Computed values

BiLi7O6 (R3); mBJ; calculated min. direct gap: 3.707 eV
tetragonal YOCl; DFT (LDA); calculated min. direct gap: 4.800 eV
Br (Cmce); HSE06+D3; calculated min. direct gap: 2.950 eV
C16H30Si2 (P-1), at 1 GPa; sX-LDA; calculated min. direct gap: 4.450 eV; directionally averaged hole effective mass (harmonic mean): 3.001 mₑ
Bi3Ba4LiO12 (Im-3m), +2% uniaxial strain along [111], other dimensions held; DFT-HSE06; calculated min. direct gap: 1.989 eV; energy relative to the unstrained structure: 2.995 meV atom⁻¹; uniaxial normal stress (compression negative): 3.415 GPa
K2ScInO4 (P-6m2), +2% biaxial strain in the (0001) plane; DFT-PBEsol; calculated min. direct gap: 2.278 eV
PbGeS2O8 (R-3m), on the lattice of BaGeS2O8; DFT-HSE06; calculated min. direct gap: 4.424 eV
Cd4S2SeTe (P3m1), -1% uniaxial strain along [0001]; PBE0; calculated min. direct gap: 1.387 eV
GeTe2 (P4_12_12); DFT-HSE06; calculated min. direct gap: 1.759 eV; directionally averaged hole effective mass (harmonic mean): 0.457 mₑ
CSe2 (Pbcn); GW (G0W0 from HSE06); calculated min. direct gap: 4.853 eV
BeCP2 (I-42d); evGW0@PBEsol; calculated min. direct gap: 1.780 eV
Ga5In3Se5S3 (P3m1), +1.5% biaxial strain in the (0001) plane; HSE06+D3(BJ); calculated min. direct gap: 1.344 eV
Si3C4 (C2/m), +1.5% shear strain between [100] and [010]; DFT-HSE06; calculated min. direct gap: 2.352 eV; directionally averaged hole effective mass (harmonic mean): 0.441 mₑ; energy relative to the unstrained structure: 1.464 meV atom⁻¹; shear component of the stress tensor: 3.299 GPa
AgYO2 (R-3m); DFT-HSE06; calculated min. direct gap: 4.397 eV
Ga2Ru (Fddd), +1% biaxial strain in the (001) plane, other dimensions held; DFT-HSE06; calculated min. direct gap: 1.528 eV; energy relative to the unstrained structure: 2.932 meV atom⁻¹; average in-plane stress (σxx + σyy)/2 (tensile > 0): 3.682 GPa
α-CF4 (C2/c), at 4 GPa; DD-r2SCANH; calculated min. direct gap: 17.51 eV